Compound & Space group & Theory & DOS within ~0.2 eV of E_F [states/eV per atom] \\
\hline
LaAu₂Pt₃ & Cmmm, No. 65 & HSE06 & 0.377 \\
VTaNbC₃ & Imm2, No. 44 & HISS+SOC & 0.337 \\